According to r2SCAN-D4//ωB97X-D3(BJ), gas-phase GeH(OH)2 fragmenting into Ge(OH)2 and atomic hydrogen (remark: not checked against measurements) has a D_0 of 1.20 eV.
At the r2SCAN+rVV10 level, acetylacetone (enol) adsorbed on bare wurtzite ZnO(10-10) (molecularly adsorbed at 0.75 per nm²) (remark: at best metastable, as a reacted form is lower in r2SCAN+rVV10) shows a shortest bond from adsorbate C to surface Zn of 2.07 Å, a shortest bond from adsorbate O to surface Zn of 1.96 Å, a shortest bond from adsorbate C to surface O of 1.51 Å, a shortest hydrogen bond (O-H···O), adsorbate H to acceptor of 1.78 Å, a maximum adsorption-induced C–C bond length change of 0.162 Å and a largest C-O bond length change upon adsorption of 0.067 Å.
At the transition-state theory on HSE06-D3(BJ)//r2SCAN+rVV10 level, the reaction AsH3(g) + H* → AsH2* + H2(g) (exchange with a surface group; the two bonds swap partners) at a surface Si atom on H-covered Si(111) (1.15 nm² cell) (remark: not checked against measurements) shows a log10 of the pseudo-first-order rate constant (s⁻¹) for reaction of a free site with the gas at 1 Torr and 400 °C of -10.1, a log10 of the pseudo-first-order rate constant (s⁻¹) for reaction of a free site with the gas at 1 Torr and 600 °C of -7.0, a log10 of the pseudo-first-order rate constant (s⁻¹) for reaction of a free site with the gas at 1 Torr and 800 °C of -5.0, a log10 of the pseudo-first-order rate constant (s⁻¹) for reaction of a free site with the gas at 1 Torr and 1000 °C of -3.6 and a log10 surface reaction rate constant (s⁻¹, from the adsorbed state, 400 °C) of -2.4.
At the r2SCAN+rVV10 on rescaled rev-vdW-DF2 geometries level, substitutional In on one Si site 0.5 Å below the Si-terminated (112) surface of tetragonal MoSi2 (remark: the same calculation in rev-vdW-DF2 missed its lab check on pure metals) shows an In-on-Si defect formation energy E_f (chemical potentials: gas-phase InH3 − 3/2 H2 for In, elemental solid for Si) of -1.82 eV and an impurity segregation energy, E(this site) − E(same site type 4.4 Å deep) of -1.96 eV.
At the scalar-relativistic LDA level, the isolated neutral K–Rh diatomic system (lowest state found, E(AB) − E(A) − E(B)) (remark: not checked against measurements) shows a V(r = 2 Å) of -1.924 eV and a V(r = 2.2 Å) of -1.964 eV.
According to CCSD(T)//ωB97X-D3(BJ), the gas-phase dissociative ionization e⁻ + acac → CH3C(O)CHCO⁺ + CH3 + 2 e⁻ (parent molecule: the neutral radical of the acetylacetonato ligand) (remark: not checked against measurements) has a thermochemical threshold at 0 K of 10.83 eV.
At the PBE0-D3(BJ)/SMD//B3LYP-D4 level, aqueous Si–Cl bond cleavage in SiCl3-Cl by H2O with the assistance of HF (3 additional explicit water molecules, 1 M etchant, associative mechanism) (remark: this method missed its lab check) shows a Gibbs free energy of the reactant complex relative to the separated reactants at 25 °C of 36.2 kJ mol⁻¹, a free energy of TS1 (Si–F formation with H transfer) relative to the isolated reactants at 25 °C of 58.7 kJ mol⁻¹, a G(first intermediate, adduct) − G(separated reactants) at 25 °C of 3.3 kJ mol⁻¹, a Gibbs free energy change ΔG on going from the separated reactants to the second TS (Si–O bond formation) at 25 °C of 25.6 kJ mol⁻¹, a relative Gibbs energy of the adduct INT2 (25 °C, separated reactants as zero) of 7.0 kJ mol⁻¹ and a Gibbs free energy of the third transition state (Si–F cleavage with 2 H transfers) relative to the separated reactants at 25 °C of 61.9 kJ mol⁻¹.
According to r2SCAN, wurtzite AlN with zirconium substituted on 6.25% of cation sites and a compensating cation-vacancy concentration of 2.08% of cation sites ((0001) film, ε_xx = ε_yy = 0%, single SQS cell (Al44Zr3N48)) (remark: the same calculation in r2SCAN+rVV10 missed its lab check) has an electronic dielectric constant in the basal plane of 4.43 and a high-frequency dielectric constant parallel to the c axis of 4.65.
At the RPBE//r2SCAN+rVV10 level, the reaction O-AlMe(OiPr)* + H2O + H2O → O-Al(OH)(OiPr)* + CH4 + H2O (co-reactant's ligand exchange; following O-H* + AlMe2(OiPr) → O-AlMe(OiPr)* + CH4; the grafted Al is bonded to one O and one OH of the surface) on α-cristobalite SiO2(101) surface with a single-silanol density of 4.9 nm⁻² (surface cell area 1.63 nm²) (remark: not checked against measurements) shows an energy of co-adsorbing both molecules ahead of reaction (negative when bound) of -0.98 eV, a reaction energy after desorption of the gaseous product, relative to the separated reactants of -1.39 eV, an energy change from the separated reactants to the separated products, at the energetically preferred site found of -1.38 eV, a reaction energy ΔE, separated reactants → adsorbed products (before desorption) of -1.56 eV and a ΔE_des for release of both gas-phase products of 0.17 eV.
According to RPBE on r2SCAN+rVV10 geometries, individual Mo atom on a free-standing 1H-MoS2 monolayer in which O occupies one S site of the upper S plane (remark: not checked against measurements; a trap on the path costs more to leave; from below, a trap on the path costs more to leave; assumes that the spin changes freely) has a through-layer migration barrier for an atom landing on the upper face, relative to its landing site of 2.34 eV and an out-of-plane diffusion barrier across the sheet from the bottom side, from the landing site of 2.43 eV.
At the rev-vdW-DF2//r2SCAN+rVV10 level, HF on the bare surface of amorphous HfO2 (coverage 0.84 per nm², reacted: split into F (on Hf) and H (on O), 1 F-H bond opened) (remark: not checked against measurements; one small patch, and a learned potential made the glass; other products may be lower) shows a reactive adsorption energy from the gas (negative if exothermic) of -2.57 eV.
At the r2SCAN+rVV10 level, an O atom (in O2; bonded to O, and to Si of the surface) of reacted O3 (split into O (on Si) and O2 (on Ge and Si)) on Si0.5Ge0.5(100)-2×1 with 1 ML of H (one on every dimer atom) (at a coverage of 0.82/nm²) (remark: one random arrangement of the alloy; other products may be lower) shows a bond distance R(O–O) of 1.46 Å, a bond length between adsorbate O and surface Si of 1.67 Å and a height above the topmost non-hydrogen atom of the adsorbate-free surface of 0.7 Å.